Computed values

SSe3Sn3 (P2_1/m), 2D sheet, 1 layer | LDA | electron affinity χ 4.8 eV
BSe (boron monoselenide) (P-3m1), 2D sheet, 1 layer | HSEsol | electron affinity χ 2.5 eV